| Compound | Space group | Theory | Remark | Result |
|---|---|---|---|---|
| ZnAgAl | P-6m2, No. 187 | WC | doubtful | average band velocity magnitude at EF 8.676 10⁵ m/s |
| Hg4SeTe3 | Amm2, No. 38 | AM05 | doubtful: it includes the strain energy of another functional's geometry | E_form -0.2 eV/atom |